optB86b-vdW on r2SCAN geometries predicts that dissolved In in Ta2N (P-31m) (rich limits set by the pure elements or spontaneous vacancies, ignoring other compounds) (remark: the same calculation in r2SCAN missed its lab check) has an activation energy for Ta-vacancy-mediated diffusion at equilibrium under Ta-rich conditions, referenced to the most stable site of 6.08 eV and a Q (V_Ta mechanism, equilibrium, N-rich, from the most stable site) of 4.53 eV.